Relaxed structures from a DFT study of these cases:
- MoOCl4 adsorbed on a full inhibitor layer of 3-hexyne (bound by hexyne → C6H9* + ½ H2; 2.8 per nm²) on bare TiN(100)
- MoOCl4 adsorbed on a full inhibitor layer of 3-hexyne (bound by hexyne → C6H9* + ½ H2; 2.8 per nm²), less one molecule per cell, on bare TiN(100)
- the reaction MoOCl4 → MoOCl3* + Cl* at a full inhibitor layer of 3-hexyne (bound by hexyne → C6H9* + ½ H2; 2.8 per nm²), less one molecule per cell, on bare TiN(100)

They can include metastable forms and reference structures, such as a clean host or a free molecule. Learned potentials proposed many of the starting structures, and made any amorphous part.

A slab (C24Cl4H36MoN80OTi80), relaxed in r2SCAN+rVV10 with the first 80 atoms held:
226
Lattice="13.3585 0 0 0 13.3585 0 0 0 25" pbc="T T F"
N 0 0 6
N 6.679 0 6
Ti 4.676 0.668 6
Ti 11.355 0.668 6
N 2.672 1.336 6
N 9.351 1.336 6
Ti 0.668 2.004 6
Ti 7.347 2.004 6
N 5.343 2.672 6
N 12.023 2.672 6
Ti 3.34 3.34 6
Ti 10.019 3.34 6
N 1.336 4.008 6
N 8.015 4.008 6
Ti 6.011 4.676 6
Ti 12.691 4.676 6
N 4.008 5.343 6
N 10.687 5.343 6
Ti 2.004 6.011 6
Ti 8.683 6.011 6
N 0 6.679 6
N 6.679 6.679 6
Ti 4.676 7.347 6
Ti 11.355 7.347 6
N 2.672 8.015 6
N 9.351 8.015 6
Ti 0.668 8.683 6
Ti 7.347 8.683 6
N 5.343 9.351 6
N 12.023 9.351 6
Ti 3.34 10.019 6
Ti 10.019 10.019 6
N 1.336 10.687 6
N 8.015 10.687 6
Ti 6.011 11.355 6
Ti 12.691 11.355 6
N 4.008 12.023 6
N 10.687 12.023 6
Ti 2.004 12.691 6
Ti 8.683 12.691 6
Ti 0 0 8.112
Ti 6.679 0 8.112
N 4.676 0.668 8.112
N 11.355 0.668 8.112
Ti 2.672 1.336 8.112
Ti 9.351 1.336 8.112
N 0.668 2.004 8.112
N 7.347 2.004 8.112
Ti 5.343 2.672 8.112
Ti 12.023 2.672 8.112
N 3.34 3.34 8.112
N 10.019 3.34 8.112
Ti 1.336 4.008 8.112
Ti 8.015 4.008 8.112
N 6.011 4.676 8.112
N 12.691 4.676 8.112
Ti 4.008 5.343 8.112
Ti 10.687 5.343 8.112
N 2.004 6.011 8.112
N 8.683 6.011 8.112
Ti 0 6.679 8.112
Ti 6.679 6.679 8.112
N 4.676 7.347 8.112
N 11.355 7.347 8.112
Ti 2.672 8.015 8.112
Ti 9.351 8.015 8.112
N 0.668 8.683 8.112
N 7.347 8.683 8.112
Ti 5.343 9.351 8.112
Ti 12.023 9.351 8.112
N 3.34 10.019 8.112
N 10.019 10.019 8.112
Ti 1.336 10.687 8.112
Ti 8.015 10.687 8.112
N 6.011 11.355 8.112
N 12.691 11.355 8.112
Ti 4.008 12.023 8.112
Ti 10.687 12.023 8.112
N 2.004 12.691 8.112
N 8.683 12.691 8.112
N 13.348 0 10.234
Ti 4.709 0.662 10.213
Ti 11.334 0.685 10.242
N 2.674 1.339 10.228
Ti 0.643 2.015 10.216
Ti 7.367 1.982 10.221
N 5.352 2.677 10.232
Ti 10.043 3.334 10.236
Ti 3.347 3.364 10.211
N 1.333 4.019 10.237
N 8.017 4.008 10.239
Ti 6 4.708 10.215
Ti 12.661 4.68 10.218
N 4.001 5.352 10.245
Ti 2.017 6.043 10.227
Ti 8.694 6.019 10.247
Ti 11.37 7.344 10.248
Ti 4.679 7.356 10.241
N 2.677 8.017 10.245
Ti 7.315 8.673 10.242
Ti 3.343 9.991 10.222
Ti 10.016 10.01 10.25
Ti 6.03 11.346 10.237
Ti 12.703 11.327 10.217
N 4.012 12.017 10.237
N 10.685 12.023 10.249
Ti 1.997 12.676 10.196
Ti 8.655 12.693 10.232
N 6.679 13.354 10.242
N 9.352 1.331 10.252
N 12.024 2.671 10.251
N 10.679 5.345 10.269
N 0.004 6.684 10.262
N 6.679 6.679 10.26
N 9.349 8.013 10.254
Ti 0.667 8.702 10.339
N 12.02 9.348 10.276
N 5.339 9.356 10.257
N 1.342 10.683 10.267
N 8.019 10.674 10.257
Ti 0.004 0.021 12.215
Ti 2.678 1.348 12.201
Ti 5.342 2.665 12.219
Ti 1.347 3.988 12.222
Ti 8.012 4.011 12.222
Ti 4.018 12.045 12.221
Ti 10.676 12.029 12.24
N 4.662 0.675 12.347
N 0.692 1.997 12.332
N 7.34 2.031 12.309
N 3.336 3.325 12.345
N 9.993 3.313 12.317
N 6.019 4.646 12.289
N 12.7 4.68 12.284
N 2.009 5.993 12.304
N 4.681 7.371 12.318
Ti 9.35 8.003 12.264
N 7.34 8.653 12.32
N 10.004 10.024 12.321
N 3.363 10.054 12.303
N 6.006 11.384 12.304
N 12.687 11.388 12.315
N 2.017 12.743 12.279
N 8.688 12.663 12.32
Ti 6.677 0.014 12.396
N 11.359 0.663 12.365
Ti 9.33 1.32 12.372
Ti 12.034 2.678 12.381
Ti 4.002 5.317 12.368
Ti 10.672 5.304 12.441
N 8.676 5.999 12.388
Ti 13.326 6.62 12.369
Ti 6.647 6.658 12.417
N 11.339 7.338 12.36
N 0.68 8.68 12.351
Ti 1.342 10.717 12.443
Ti 7.991 10.672 12.357
Ti 2.68 8.033 12.517
Ti 5.333 9.375 12.485
Ti 12.04 9.39 12.46
O 2.604 8.085 14.361
H 9.622 8.709 14.458
Mo 0.886 8.849 14.484
C 6.682 0.188 14.646
C 3.944 5.159 14.645
C 12.457 2.799 14.688
H 9.62 4.29 14.658
C 6.283 6.34 14.706
C 5.501 9.687 14.692
C 7.862 0.613 14.821
C 9.172 0.995 14.791
H 4.357 1.66 14.821
C 11.558 3.66 14.793
H 1.88 4.693 14.797
C 10.63 4.695 14.76
C 5.021 5.779 14.763
Cl 0.047 6.579 14.755
C 6.717 10.083 14.783
C 8.054 10.215 14.808
Cl 1.551 11.154 14.793
H 10.128 12.395 14.754
H 7.338 4.464 14.935
Cl 11.924 9.64 14.883
H 13.213 0.828 14.972
H 9.379 2.04 15.034
H 6.3 7.396 14.991
H 8.486 11.194 15
H 11.224 0.389 15.05
H 8.352 5.906 15.137
H 4.836 12.552 15.058
H 1.025 2.098 15.153
C 8.841 8.979 15.186
C 10.229 0.008 15.257
C 7.371 5.488 15.336
H 8.174 8.133 15.335
C 13.341 1.84 15.384
H 2.98 3.48 15.435
C 2.806 4.561 15.374
C 5.491 13.302 15.515
H 10.566 6.746 15.558
C 4.702 1.229 15.767
H 4.21 8.421 15.8
H 3.734 10.071 15.822
C 10.702 5.719 15.902
C 4.616 9.43 15.884
H 9.402 9.133 16.112
H 5.317 1.978 16.268
H 10.159 13.152 16.328
H 3.824 1.028 16.386
H 7.253 5.396 16.422
H 11.658 5.682 16.416
H 5.809 12.876 16.471
H 9.927 5.501 16.64
H 2.416 6.228 16.699
C 2.605 5.156 16.765
C 13.133 1.809 16.895
Cl 1.122 8.756 16.879
H 12.113 1.51 17.138
C 5.311 9.61 17.226
H 13.303 2.798 17.321
H 1.75 4.69 17.261
H 6.155 8.921 17.327
H 5.701 10.624 17.345
H 0.462 1.103 17.364
H 3.493 4.994 17.378
H 4.611 9.413 18.04

A slab (C24Cl4H36MoN80OTi80), relaxed in r2SCAN+rVV10 with the first 80 atoms held:
226
Lattice="13.3585 0 0 0 13.3585 0 0 0 25" pbc="T T F"
N 0 0 6
N 6.679 0 6
Ti 4.676 0.668 6
Ti 11.355 0.668 6
N 2.672 1.336 6
N 9.351 1.336 6
Ti 0.668 2.004 6
Ti 7.347 2.004 6
N 5.343 2.672 6
N 12.023 2.672 6
Ti 3.34 3.34 6
Ti 10.019 3.34 6
N 1.336 4.008 6
N 8.015 4.008 6
Ti 6.011 4.676 6
Ti 12.691 4.676 6
N 4.008 5.343 6
N 10.687 5.343 6
Ti 2.004 6.011 6
Ti 8.683 6.011 6
N 0 6.679 6
N 6.679 6.679 6
Ti 4.676 7.347 6
Ti 11.355 7.347 6
N 2.672 8.015 6
N 9.351 8.015 6
Ti 0.668 8.683 6
Ti 7.347 8.683 6
N 5.343 9.351 6
N 12.023 9.351 6
Ti 3.34 10.019 6
Ti 10.019 10.019 6
N 1.336 10.687 6
N 8.015 10.687 6
Ti 6.011 11.355 6
Ti 12.691 11.355 6
N 4.008 12.023 6
N 10.687 12.023 6
Ti 2.004 12.691 6
Ti 8.683 12.691 6
Ti 0 0 8.112
Ti 6.679 0 8.112
N 4.676 0.668 8.112
N 11.355 0.668 8.112
Ti 2.672 1.336 8.112
Ti 9.351 1.336 8.112
N 0.668 2.004 8.112
N 7.347 2.004 8.112
Ti 5.343 2.672 8.112
Ti 12.023 2.672 8.112
N 3.34 3.34 8.112
N 10.019 3.34 8.112
Ti 1.336 4.008 8.112
Ti 8.015 4.008 8.112
N 6.011 4.676 8.112
N 12.691 4.676 8.112
Ti 4.008 5.343 8.112
Ti 10.687 5.343 8.112
N 2.004 6.011 8.112
N 8.683 6.011 8.112
Ti 0 6.679 8.112
Ti 6.679 6.679 8.112
N 4.676 7.347 8.112
N 11.355 7.347 8.112
Ti 2.672 8.015 8.112
Ti 9.351 8.015 8.112
N 0.668 8.683 8.112
N 7.347 8.683 8.112
Ti 5.343 9.351 8.112
Ti 12.023 9.351 8.112
N 3.34 10.019 8.112
N 10.019 10.019 8.112
Ti 1.336 10.687 8.112
Ti 8.015 10.687 8.112
N 6.011 11.355 8.112
N 12.691 11.355 8.112
Ti 4.008 12.023 8.112
Ti 10.687 12.023 8.112
N 2.004 12.691 8.112
N 8.683 12.691 8.112
N 13.348 0 10.234
Ti 4.709 0.662 10.213
Ti 11.332 0.686 10.241
N 2.674 1.339 10.228
Ti 0.643 2.015 10.217
Ti 7.369 1.982 10.221
N 5.353 2.677 10.231
Ti 10.042 3.334 10.236
Ti 3.347 3.363 10.211
N 1.332 4.02 10.238
N 8.017 4.008 10.238
Ti 6 4.708 10.214
Ti 12.661 4.681 10.219
N 4.001 5.352 10.243
Ti 2.016 6.043 10.228
Ti 8.695 6.018 10.247
Ti 11.369 7.344 10.249
Ti 4.679 7.357 10.242
N 2.677 8.017 10.245
Ti 7.316 8.672 10.241
Ti 3.343 9.992 10.222
Ti 10.016 10.009 10.249
Ti 6.03 11.345 10.237
Ti 12.704 11.328 10.218
N 4.012 12.017 10.237
N 10.685 12.022 10.248
Ti 1.998 12.676 10.197
Ti 8.656 12.693 10.231
N 6.679 13.354 10.241
N 9.352 1.331 10.252
N 12.024 2.672 10.251
N 10.679 5.345 10.269
N 0.003 6.684 10.262
N 6.679 6.679 10.26
N 9.349 8.013 10.254
Ti 0.667 8.702 10.337
N 12.02 9.348 10.276
N 5.34 9.356 10.256
N 1.342 10.683 10.267
N 8.019 10.675 10.257
Ti 0.005 0.021 12.216
Ti 2.678 1.349 12.201
Ti 5.342 2.664 12.218
Ti 1.347 3.988 12.223
Ti 8.012 4.011 12.222
Ti 4.019 12.046 12.221
Ti 10.677 12.03 12.239
N 4.662 0.676 12.347
N 0.692 1.998 12.334
N 7.339 2.03 12.311
N 3.336 3.325 12.346
N 9.992 3.312 12.315
N 6.018 4.645 12.288
N 12.701 4.679 12.286
N 2.009 5.993 12.306
N 4.68 7.371 12.32
Ti 9.35 8.001 12.267
N 7.339 8.652 12.315
N 10.006 10.024 12.318
N 3.365 10.054 12.303
N 6.007 11.383 12.306
N 12.688 11.388 12.315
N 2.017 12.743 12.279
N 8.688 12.662 12.321
Ti 6.681 0.013 12.391
N 11.359 0.663 12.366
Ti 9.327 1.32 12.381
Ti 12.032 2.676 12.376
Ti 4.002 5.317 12.366
Ti 10.673 5.305 12.45
N 8.676 5.999 12.39
Ti 13.326 6.619 12.37
Ti 6.645 6.657 12.419
N 11.338 7.338 12.362
N 0.68 8.679 12.351
Ti 1.344 10.715 12.445
Ti 7.993 10.671 12.356
Ti 2.681 8.032 12.518
Ti 5.335 9.376 12.489
Ti 12.042 9.393 12.461
O 2.605 8.087 14.362
H 9.694 8.741 14.445
Mo 0.887 8.853 14.485
C 6.665 0.165 14.647
H 9.624 4.278 14.644
C 12.454 2.781 14.701
C 10.633 4.686 14.745
C 3.929 5.157 14.65
C 6.277 6.323 14.702
C 5.517 9.678 14.694
C 7.839 0.602 14.816
C 9.148 0.999 14.777
H 4.36 1.645 14.846
C 11.558 3.642 14.788
H 1.863 4.691 14.78
C 5.01 5.767 14.762
Cl 0.038 6.587 14.757
C 6.736 10.065 14.784
C 8.075 10.183 14.798
Cl 1.566 11.153 14.793
H 10.127 12.41 14.755
H 7.327 4.44 14.897
Cl 11.93 9.66 14.888
H 13.2 0.804 14.96
H 9.338 2.044 15.032
H 6.297 7.372 15.01
H 8.524 11.147 15.025
H 4.811 12.517 14.984
H 11.203 0.416 15.071
H 1.027 2.063 15.126
H 8.343 5.874 15.136
H 8.184 8.063 15.13
C 8.849 8.922 15.123
C 10.208 0.024 15.261
C 7.36 5.455 15.321
C 13.346 1.813 15.373
H 2.957 3.471 15.416
C 2.785 4.553 15.362
C 5.461 13.246 15.485
H 10.552 6.723 15.576
C 4.67 1.162 15.779
H 4.203 8.419 15.786
H 3.771 10.08 15.848
C 10.699 5.692 15.905
C 4.637 9.414 15.889
H 9.323 8.986 16.107
H 5.274 1.878 16.338
H 10.122 13.166 16.331
H 3.772 0.934 16.358
H 7.237 5.337 16.404
H 11.659 5.658 16.414
H 5.761 12.773 16.425
H 9.93 5.456 16.644
H 2.393 6.212 16.696
C 2.572 5.138 16.756
C 13.162 1.774 16.888
Cl 1.129 8.763 16.88
H 12.145 1.478 17.146
H 1.707 4.675 17.237
C 5.348 9.546 17.228
H 0.496 1.062 17.34
H 13.345 2.761 17.316
H 6.172 8.831 17.306
H 3.451 4.963 17.378
H 5.769 10.545 17.365
H 4.65 9.353 18.045

A slab (C24Cl4H36MoN80OTi80, net moment 1.2 μB), relaxed in r2SCAN+rVV10 with the first 80 atoms held:
226
Lattice="13.3585 0 0 0 13.3585 0 0 0 25" pbc="T T F"
N 0 0 6
N 6.679 0 6
Ti 4.676 0.668 6
Ti 11.355 0.668 6
N 2.672 1.336 6
N 9.351 1.336 6
Ti 0.668 2.004 6
Ti 7.347 2.004 6
N 5.343 2.672 6
N 12.023 2.672 6
Ti 3.34 3.34 6
Ti 10.019 3.34 6
N 1.336 4.008 6
N 8.015 4.008 6
Ti 6.011 4.676 6
Ti 12.691 4.676 6
N 4.008 5.343 6
N 10.687 5.343 6
Ti 2.004 6.011 6
Ti 8.683 6.011 6
N 0 6.679 6
N 6.679 6.679 6
Ti 4.676 7.347 6
Ti 11.355 7.347 6
N 2.672 8.015 6
N 9.351 8.015 6
Ti 0.668 8.683 6
Ti 7.347 8.683 6
N 5.343 9.351 6
N 12.023 9.351 6
Ti 3.34 10.019 6
Ti 10.019 10.019 6
N 1.336 10.687 6
N 8.015 10.687 6
Ti 6.011 11.355 6
Ti 12.691 11.355 6
N 4.008 12.023 6
N 10.687 12.023 6
Ti 2.004 12.691 6
Ti 8.683 12.691 6
Ti 0 0 8.112
Ti 6.679 0 8.112
N 4.676 0.668 8.112
N 11.355 0.668 8.112
Ti 2.672 1.336 8.112
Ti 9.351 1.336 8.112
N 0.668 2.004 8.112
N 7.347 2.004 8.112
Ti 5.343 2.672 8.112
Ti 12.023 2.672 8.112
N 3.34 3.34 8.112
N 10.019 3.34 8.112
Ti 1.336 4.008 8.112
Ti 8.015 4.008 8.112
N 6.011 4.676 8.112
N 12.691 4.676 8.112
Ti 4.008 5.343 8.112
Ti 10.687 5.343 8.112
N 2.004 6.011 8.112
N 8.683 6.011 8.112
Ti 0 6.679 8.112
Ti 6.679 6.679 8.112
N 4.676 7.347 8.112
N 11.355 7.347 8.112
Ti 2.672 8.015 8.112
Ti 9.351 8.015 8.112
N 0.668 8.683 8.112
N 7.347 8.683 8.112
Ti 5.343 9.351 8.112
Ti 12.023 9.351 8.112
N 3.34 10.019 8.112
N 10.019 10.019 8.112
Ti 1.336 10.687 8.112
Ti 8.015 10.687 8.112
N 6.011 11.355 8.112
N 12.691 11.355 8.112
Ti 4.008 12.023 8.112
Ti 10.687 12.023 8.112
N 2.004 12.691 8.112
N 8.683 12.691 8.112
N 13.348 0.001 10.234
Ti 4.709 0.662 10.212
Ti 11.333 0.687 10.239
N 2.674 1.339 10.227
Ti 0.642 2.016 10.215
Ti 7.37 1.982 10.221
N 5.353 2.676 10.23
Ti 10.043 3.335 10.235
Ti 3.346 3.362 10.21
N 1.333 4.021 10.24
N 8.018 4.008 10.237
Ti 6.002 4.706 10.212
Ti 12.664 4.683 10.225
N 4.003 5.351 10.242
Ti 2.015 6.05 10.23
Ti 8.695 6.019 10.247
Ti 11.371 7.342 10.249
Ti 4.679 7.356 10.235
Ti 7.316 8.672 10.237
Ti 3.341 9.984 10.227
Ti 10.018 10.007 10.249
Ti 6.029 11.347 10.232
Ti 12.703 11.329 10.218
N 4.012 12.016 10.24
N 10.684 12.023 10.248
Ti 1.999 12.676 10.201
Ti 8.656 12.694 10.228
N 6.679 13.354 10.24
N 9.353 1.332 10.251
N 12.024 2.673 10.252
N 10.68 5.345 10.27
N 0.004 6.687 10.265
N 6.679 6.678 10.259
N 2.673 8.018 10.252
N 9.349 8.013 10.253
N 12.022 9.347 10.277
N 5.34 9.356 10.254
N 1.342 10.683 10.262
N 8.02 10.675 10.254
Ti 0.664 8.702 10.366
Ti 0.002 0.022 12.218
Ti 2.676 1.346 12.201
Ti 5.344 2.661 12.217
Ti 1.344 3.991 12.225
Ti 8.013 4.013 12.221
Ti 4.02 12.048 12.224
Ti 10.681 12.036 12.24
N 4.665 0.675 12.345
N 0.692 2 12.332
N 7.341 2.03 12.309
N 3.337 3.322 12.344
N 9.993 3.313 12.313
N 6.021 4.641 12.284
N 12.701 4.678 12.285
N 2.017 5.989 12.299
N 4.683 7.368 12.323
Ti 9.341 7.994 12.267
N 7.341 8.649 12.312
N 9.997 10.027 12.323
N 3.362 10.051 12.303
N 6.008 11.385 12.304
N 12.688 11.388 12.312
N 2.019 12.742 12.286
N 8.688 12.665 12.318
Ti 6.679 0.008 12.39
N 11.36 0.665 12.367
Ti 9.327 1.318 12.379
Ti 12.034 2.677 12.381
Ti 4.005 5.301 12.36
Ti 10.682 5.309 12.449
N 8.676 5.997 12.387
Ti 13.334 6.641 12.384
Ti 6.642 6.659 12.416
N 11.338 7.341 12.368
N 0.683 8.692 12.402
Ti 11.992 9.395 12.428
Ti 1.35 10.736 12.408
Ti 8.006 10.671 12.354
Ti 5.349 9.392 12.474
Ti 2.74 7.998 12.593
O 2.594 8.058 14.345
H 9.661 8.696 14.443
C 6.663 0.164 14.644
H 9.617 4.274 14.639
C 3.934 5.139 14.648
Mo 0.787 8.832 14.567
C 12.448 2.778 14.697
C 6.273 6.322 14.695
C 5.509 9.683 14.686
C 7.836 0.603 14.814
C 9.144 1.001 14.775
H 4.354 1.64 14.838
C 11.551 3.639 14.79
H 1.87 4.663 14.778
C 10.625 4.681 14.75
C 5.011 5.756 14.759
Cl 0.038 6.528 14.772
C 6.728 10.065 14.782
C 8.069 10.173 14.798
Cl 1.538 11.151 14.785
H 10.118 12.41 14.757
H 7.331 4.445 14.899
Cl 11.863 9.71 14.873
H 13.195 0.802 14.965
H 9.335 2.046 15.032
H 6.284 7.372 15.003
H 8.525 11.135 15.024
H 4.81 12.513 14.985
H 11.199 0.413 15.067
H 1.02 2.063 15.13
H 8.343 5.884 15.124
C 8.83 8.908 15.133
H 8.153 8.059 15.17
C 10.204 0.024 15.26
C 7.362 5.463 15.316
C 13.338 1.812 15.375
H 2.97 3.455 15.43
C 2.792 4.535 15.363
C 5.458 13.245 15.482
H 10.551 6.718 15.583
C 4.665 1.161 15.773
H 4.187 8.424 15.767
H 3.746 10.083 15.815
C 10.685 5.686 15.912
C 4.615 9.423 15.871
H 9.327 8.985 16.103
H 5.267 1.881 16.329
H 10.12 13.17 16.33
H 3.767 0.932 16.352
H 7.244 5.353 16.4
H 11.638 5.643 16.432
H 5.76 12.777 16.424
H 9.904 5.454 16.64
H 2.394 6.207 16.678
C 2.574 5.134 16.75
C 13.151 1.777 16.89
Cl 1.044 8.748 16.932
H 12.132 1.485 17.145
H 1.709 4.676 17.234
C 5.312 9.564 17.218
H 0.481 1.064 17.345
H 13.334 2.764 17.316
H 6.139 8.854 17.308
H 3.452 4.968 17.377
H 5.726 10.566 17.354
H 4.607 9.371 18.028

A slab (C24Cl4H36MoN80OTi80), relaxed in r2SCAN+rVV10 with the first 80 atoms held:
226
Lattice="13.3585 0 0 0 13.3585 0 0 0 25" pbc="T T F"
N 0 0 6
N 6.679 0 6
Ti 4.676 0.668 6
Ti 11.355 0.668 6
N 2.672 1.336 6
N 9.351 1.336 6
Ti 0.668 2.004 6
Ti 7.347 2.004 6
N 5.343 2.672 6
N 12.023 2.672 6
Ti 3.34 3.34 6
Ti 10.019 3.34 6
N 1.336 4.008 6
N 8.015 4.008 6
Ti 6.011 4.676 6
Ti 12.691 4.676 6
N 4.008 5.343 6
N 10.687 5.343 6
Ti 2.004 6.011 6
Ti 8.683 6.011 6
N 0 6.679 6
N 6.679 6.679 6
Ti 4.676 7.347 6
Ti 11.355 7.347 6
N 2.672 8.015 6
N 9.351 8.015 6
Ti 0.668 8.683 6
Ti 7.347 8.683 6
N 5.343 9.351 6
N 12.023 9.351 6
Ti 3.34 10.019 6
Ti 10.019 10.019 6
N 1.336 10.687 6
N 8.015 10.687 6
Ti 6.011 11.355 6
Ti 12.691 11.355 6
N 4.008 12.023 6
N 10.687 12.023 6
Ti 2.004 12.691 6
Ti 8.683 12.691 6
Ti 0 0 8.112
Ti 6.679 0 8.112
N 4.676 0.668 8.112
N 11.355 0.668 8.112
Ti 2.672 1.336 8.112
Ti 9.351 1.336 8.112
N 0.668 2.004 8.112
N 7.347 2.004 8.112
Ti 5.343 2.672 8.112
Ti 12.023 2.672 8.112
N 3.34 3.34 8.112
N 10.019 3.34 8.112
Ti 1.336 4.008 8.112
Ti 8.015 4.008 8.112
N 6.011 4.676 8.112
N 12.691 4.676 8.112
Ti 4.008 5.343 8.112
Ti 10.687 5.343 8.112
N 2.004 6.011 8.112
N 8.683 6.011 8.112
Ti 0 6.679 8.112
Ti 6.679 6.679 8.112
N 4.676 7.347 8.112
N 11.355 7.347 8.112
Ti 2.672 8.015 8.112
Ti 9.351 8.015 8.112
N 0.668 8.683 8.112
N 7.347 8.683 8.112
Ti 5.343 9.351 8.112
Ti 12.023 9.351 8.112
N 3.34 10.019 8.112
N 10.019 10.019 8.112
Ti 1.336 10.687 8.112
Ti 8.015 10.687 8.112
N 6.011 11.355 8.112
N 12.691 11.355 8.112
Ti 4.008 12.023 8.112
Ti 10.687 12.023 8.112
N 2.004 12.691 8.112
N 8.683 12.691 8.112
N 13.346 0.004 10.236
Ti 4.704 0.659 10.21
Ti 11.323 0.664 10.243
N 2.67 1.337 10.228
Ti 0.638 2.013 10.215
Ti 7.363 1.982 10.214
N 5.349 2.677 10.227
Ti 10.042 3.339 10.238
Ti 3.346 3.362 10.211
N 1.332 4.017 10.237
N 8.015 4.008 10.233
Ti 5.997 4.709 10.215
Ti 12.662 4.682 10.211
N 4.001 5.352 10.242
Ti 2.019 6.042 10.227
Ti 8.689 6.016 10.244
Ti 11.362 7.332 10.245
Ti 4.677 7.358 10.24
N 2.68 8.017 10.244
Ti 7.318 8.675 10.242
Ti 3.346 9.992 10.225
Ti 10.007 10.043 10.237
Ti 6.035 11.347 10.235
Ti 12.684 11.346 10.223
N 4.011 12.016 10.237
Ti 1.994 12.671 10.203
Ti 8.676 12.689 10.245
N 6.683 13.351 10.245
N 9.348 1.336 10.269
N 12.021 2.666 10.252
N 10.676 5.344 10.264
N 0.003 6.683 10.255
N 6.677 6.682 10.259
N 9.348 8.02 10.255
Ti 0.681 8.7 10.315
N 12.025 9.344 10.285
N 5.341 9.357 10.255
N 1.338 10.684 10.267
N 8.018 10.679 10.259
N 10.682 12.027 10.274
Ti 0 0.021 12.223
Ti 2.675 1.349 12.202
Ti 5.337 2.668 12.211
Ti 1.347 3.986 12.222
Ti 8.006 4.021 12.213
Ti 4.012 12.044 12.221
N 4.662 0.677 12.336
N 11.35 0.688 12.346
N 0.688 1.998 12.324
N 7.324 2.035 12.28
N 9.986 3.321 12.317
N 6.017 4.647 12.294
N 12.698 4.677 12.268
N 2.01 5.991 12.305
N 4.672 7.376 12.326
Ti 9.345 7.997 12.262
N 0.688 8.672 12.32
N 7.343 8.658 12.313
N 10.026 10.01 12.332
N 3.356 10.056 12.312
N 6.002 11.379 12.292
N 12.694 11.383 12.274
N 2.013 12.737 12.296
Ti 6.675 0.002 12.414
Ti 9.314 1.33 12.374
Ti 12.033 2.686 12.383
N 3.332 3.325 12.352
Ti 4.001 5.309 12.377
Ti 10.672 5.313 12.435
N 8.675 6.001 12.386
Ti 13.328 6.614 12.355
Ti 6.645 6.659 12.402
N 11.33 7.335 12.361
Ti 12.009 9.374 12.36
Ti 8.003 10.681 12.361
N 8.681 12.681 12.351
Ti 2.702 8.02 12.548
Ti 5.35 9.38 12.477
Ti 1.322 10.716 12.451
Ti 10.686 12.038 12.467
O 2.458 8.152 14.343
Mo 0.667 8.866 14.4
C 6.505 0.06 14.606
H 9.657 4.341 14.645
C 3.998 5.208 14.641
H 8.72 8.205 14.629
H 8.52 2.605 14.681
C 12.459 2.8 14.66
C 6.333 6.391 14.732
Cl 0.082 6.515 14.731
C 5.558 9.645 14.675
C 7.507 0.812 14.837
C 11.581 3.685 14.779
C 10.67 4.729 14.766
C 5.077 5.834 14.778
C 6.774 10.041 14.777
C 8.097 10.276 14.784
Cl 1.447 11.104 14.827
Cl 10.976 12.002 14.763
H 4.599 12.451 14.775
C 8.636 1.55 14.94
H 4.202 1.604 14.852
H 0.857 1.653 14.918
H 1.948 4.688 14.878
H 10.067 9.38 14.871
H 7.402 4.528 14.979
H 6.375 7.458 14.962
H 8.459 11.287 14.973
H 12.723 0.758 15.138
H 8.409 5.982 15.126
C 9.037 9.138 15.125
C 13.207 1.723 15.347
C 2.885 4.65 15.448
C 7.436 5.56 15.354
C 5.242 13.129 15.356
H 3.091 3.586 15.621
H 10.64 6.779 15.576
C 4.456 1.019 15.743
H 10.661 1.304 15.687
H 4.216 8.38 15.718
C 4.654 9.372 15.847
H 3.799 10.054 15.794
C 10.746 5.746 15.912
C 9.637 1.277 16.043
Cl 12.518 9.218 16.132
H 9.021 8.907 16.195
H 3.526 0.755 16.254
H 5.496 12.555 16.253
H 5.044 1.663 16.4
H 7.342 5.493 16.444
H 11.693 5.684 16.441
H 9.465 0.301 16.492
H 9.954 5.539 16.636
H 2.495 6.438 16.588
H 9.532 2.041 16.821
C 2.688 5.381 16.773
C 13.305 1.929 16.857
H 0.445 2.874 17.083
C 5.348 9.473 17.199
H 0.515 1.117 17.314
H 12.314 1.952 17.309
H 1.842 4.968 17.326
H 6.155 8.74 17.274
H 3.585 5.296 17.39
H 5.79 10.461 17.351
H 4.644 9.285 18.012
